First-principles data

Q: What does PET-MAD-S 1.6 (machine-learned potential) give for a (0001) slab of TaGeSi [P3₂12, #153] (13.4 Å film)?
A: The surface energy is 1.97 J/m2.

Task: estimate the PBEsol result for a (112̄0) slab of AuAgAl [R3m, #160] (5.9 Å film).
Answer: surface energy 1.10 J/m2

Task: estimate the r²SCAN result for a (112̄0) slab of LiAgCl₂ [R3m, #160] (8.0 Å film) (remark: doubtful: it includes the strain energy of another functional's geometry).
Answer: surface energy 0.17 J/m2

Q: What does PBEsol give for a (112̄0) slab of ScTaC₂ [R3̄m, #166] (4.8 Å film)?
A: The surface energy is 3.63 J/m2.

Q: What does PET-MAD-S 1.6 (machine-learned potential) give for a (001) slab of HfPdSi [Pnma, #62] (15.2 Å film)?
A: The surface energy is 2.54 J/m2.

Q: What does optB88-vdW give for the (100) surface of LaRhSi3 [I4mm] (8.5 Å film) (remark: doubtful: it includes the strain energy of another functional's geometry)?
A: The surface energy is 1.26 J/m2.

Q: What does PBEsol give for the (010) surface of ZrHfSi2 [P21/m] (5.6 Å film)?
A: The surface energy is 2.06 J/m2.

Q: What does PET-OMAD-S (machine-learned potential) give for a (112̄0) slab of wurtzite indium monoantimonide (4.6 Å film)?
A: The surface energy is 0.36 J/m2.

Q: What does PBE give for a (100) slab of PtNiSi₂ [Pmn2₁, #31] (5.3 Å film)?
A: The surface energy is 1.54 J/m2.

Task: estimate the PBE result for a (100) slab of CoPtGeSi [P2₁, #4] (4.8 Å film).
Answer: surface energy 0.70 J/m2

Q: What does PBEsol give for a (101̄0) slab of PdSe (palladium monoselenide) [P6₃/mmc, #194] (9.9 Å film)?
A: The surface energy is 0.61 J/m2.

Task: estimate the PET-OMat-S (machine-learned potential) result for a (110) slab of Cu (copper) (7.6 Å film).
Answer: surface energy 1.70 J/m2
When Cu (Fm-3m) is measured, the mean surface energy is 1.67 J/m² (solid-vapour, used for boundary data at 1065 C).